## Ru(0001) (bare) vs. β-Si₃N₄(0001) (OH: 6.0 nm⁻², NH: 6.0 nm⁻²), initial uptake of bis(ethylcyclopentadienyl)ruthenium with no inhibitor, 10 Pa precursor partial pressure
transition-state theory on optB88-vdW//r2SCAN+rVV10 (no better than guessing on published processes) results
remark: r2SCAN+rVV10 missed its lab check on sticking probabilities; first steps on ideal surfaces, not a film's selectivity; the slab has a lower form; this approach missed its lab check on selectivity; uptake on Ru(0001) may be too high
log10 of the uptake rate on Ru(0001) over that on hydroxylated Si3N4 (150 °C): 19.1
log10 of the uptake rate on Ru(0001) over that on hydroxylated Si3N4 (250 °C): 15.2
log10 of the uptake rate on Ru(0001) over that on hydroxylated Si3N4 (350 °C): 12.5